Computed values

ditungsten carbide (#162), oxygen diffusing interstitially by PBEsol on rescaled r2SCAN geometries (remark: not checked against measurements) -> Em (3D diffusion, without ZPE) 1.91 eV, activation energy for three-dimensional migration including r2SCAN zero-point energy 1.90 eV
platinum dialuminide (#225), fluorine diffusing interstitially by RPBE on rescaled r2SCAN geometries (remark: not checked against measurements; the lowest interstitial has a host atom off its site, which may take a high barrier to reach; in the undisturbed crystal it would dissolve less, bind to vacancies more strongly and perhaps move faster; an unconverged hop may be higher; reaching this path from the most stable site may cost more) -> Em (3D diffusion, without ZPE) 0.64 eV, activation energy for three-dimensional migration including r2SCAN zero-point energy 0.62 eV
TiAl3 (I4/mmm), Ar migration by the interstitial mechanism, at rest Ar takes a site of Al and pushes that atom out by PBEsol on rescaled r2SCAN geometries (remark: not checked against measurements; the lowest interstitial has a host atom off its site, which may take a high barrier to reach; in the undisturbed crystal it would dissolve less, bind to vacancies much more strongly and perhaps move faster; reaching this path from the most stable site may cost more) -> Em (3D diffusion, without ZPE) 1.37 eV, activation energy for three-dimensional migration including r2SCAN zero-point energy 1.38 eV
divanadium nitride (#162), fluorine diffusing interstitially by PBEsol on rescaled r2SCAN geometries (remark: not checked against measurements; reaching this path from the most stable site may cost more) -> Em (3D diffusion, without ZPE) 1.97 eV, activation energy for three-dimensional migration including r2SCAN zero-point energy 2.00 eV
HfB2 (P6/mmm), O migration by the interstitial mechanism by PBEsol on rescaled r2SCAN geometries (remark: not checked against measurements) -> Em (3D diffusion, without ZPE) 0.99 eV, activation energy for three-dimensional migration including r2SCAN zero-point energy 0.95 eV
vanadium aluminum carbide (#194), boron diffusing interstitially by r2SCAN (remark: not checked against measurements) -> Em (3D diffusion, without ZPE) 2.74 eV, migration energy for three-dimensional diffusion including zero-point energy 2.78 eV
IrSi (Pnma), Cl migration by the interstitial mechanism by r2SCAN (remark: not checked against measurements; the small cell strains the interstitial, raising its energy; the small cell strains the saddle, raising its energy) -> Em (3D diffusion, without ZPE) 1.30 eV, migration energy for three-dimensional diffusion including zero-point energy 1.28 eV
Ta (Im-3m), Br migration by the interstitial mechanism by PBEsol on rescaled r2SCAN geometries (remark: not checked against measurements) -> Em (3D diffusion, without ZPE) 0.69 eV, activation energy for three-dimensional migration including r2SCAN zero-point energy 0.67 eV
cobalt (#194), sulfur diffusing interstitially, ferromagnetic phase by PBEsol on rescaled RPBE geometries (remark: not checked against measurements) -> Em (3D diffusion, without ZPE) 0.85 eV, ZPE-corrected 3D migration barrier (ZPE from RPBE) 0.85 eV
tantalum nitride (#187), bromine diffusing interstitially, in its equilibrium configuration Br kicks out a host N atom and occupies its site by r2SCAN+rVV10 on rescaled r2SCAN geometries (remark: not checked against measurements; the small cell strains the interstitial, raising its energy; the small cell strains the saddle, raising its energy; a lower path may have been missed; reaching this path from the most stable site may cost more) -> Em (3D diffusion, without ZPE) 6.07 eV, activation energy for three-dimensional migration including r2SCAN zero-point energy 6.06 eV
zirconium disilicide (#63), chlorine diffusing interstitially, in its equilibrium configuration Cl kicks out a host Si atom and occupies its site by RPBE on rescaled r2SCAN geometries (remark: not checked against measurements; reaching this path from the most stable site may cost more) -> Em (3D diffusion, without ZPE) 2.30 eV, activation energy for three-dimensional migration including r2SCAN zero-point energy 2.31 eV
tantalum nitride Ta4N5 (#87), carbon diffusing interstitially, path involves N kick-out, forming C_N by r2SCAN+rVV10 on rescaled r2SCAN geometries (remark: not checked against measurements) -> Em (3D diffusion, without ZPE) 4.20 eV, activation energy for three-dimensional migration including r2SCAN zero-point energy 4.16 eV
niobium (#229), chlorine diffusing interstitially by r2SCAN+rVV10 on rescaled r2SCAN geometries (remark: not checked against measurements) -> Em (3D diffusion, without ZPE) 1.08 eV, activation energy for three-dimensional migration including r2SCAN zero-point energy 1.06 eV
RhAl (Pm-3m), Ar migration by the interstitial mechanism by PBEsol on rescaled r2SCAN geometries (remark: not checked against measurements; the small cell strains the interstitial, raising its energy; the small cell strains the saddle, raising its energy; a lower path may have been missed) -> Em (3D diffusion, without ZPE) 0.21 eV, activation energy for three-dimensional migration including r2SCAN zero-point energy 0.19 eV
tungsten (#223), sulfur diffusing interstitially by r2SCAN (remark: not checked against measurements) -> Em (3D diffusion, without ZPE) 0.87 eV, migration energy for three-dimensional diffusion including zero-point energy 0.84 eV